Computed values

| Formula | Space group | System | Functional | Band gap of the r2SCAN run from which G0W0 starts [eV] |
|---|---|---|---|---|
| rhombohedral BaV2F12 | R-3m | - | derived from DFT (r2SCAN) | 3.48 |
| rhombohedral Cs3Li2Al3TiF18 | R3m | start: r²SCAN | derived from DFT (r2SCAN) | 5.41 |
| triclinic K15Zr8ClO24 | P1 | start: r²SCAN | derived from DFT (r2SCAN) | 2.74 |
| tetragonal Na3MoO5 | I4/mmm | - | derived from DFT (r2SCAN) | 2.18 |